Simulation summary

Compound & Space group & Functional & Bulk modulus [GPa] \\
\hline
ZrMoHfTaC$_2$N$_2$ & C2/m & PET-MAD-S 1.6 (machine-learned potential) & 245 \\